| formula | space group | system | method | result |
|---|---|---|---|---|
| Li15CuNi4(PO4)8 | P1 | - | r2SCAN+U | bulk modulus 62 GPa |
| AcAlCoLaO6 | P21/m | no spin | r2SCAN meta-GGA | density 8.14 g/cm³; cohesive energy 6.36 eV/atom |